## clean TiN (100) facet, reaction [CHO2]* + MoO2Cl2 → Cl* + [CHO2]MoO2Cl* at a full inhibitor layer of HCOOH (bound by HCOOH → CHO2* + ½ H2; 5.6 per nm²), less one molecule per cell,, 1.78 nm² of surface per supercell
r2SCAN+rVV10 results
q_Bader of the reacting Ti atom at the transition state: 1.89 e
q_Bader of the reacting O atom at the transition state: -1.25 e
q_Bader of the reacting Mo atom at the transition state: 2.37 e
q_Bader of the reacting Cl atom at the transition state: -0.59 e

## fluorinated anatase TiO2(101) carrying 10.3 F/nm², ligand transfer F* + Si(CH3)4 → CH3* + SiF(CH3)3, which hands CH3 to a top Ti atom (originally bonded to 4 O and 2 F), periodic surface cell, 1.16 nm² in area
r2SCAN+rVV10 results
q_Bader(Ti, reacting atom) at the TS: 2.29 e
q_Bader(F, reacting atom) at the TS: -0.72 e
q_Bader(Si, reacting atom) at the TS: 2.87 e
q_Bader(C, reacting atom) at the TS: -0.36 e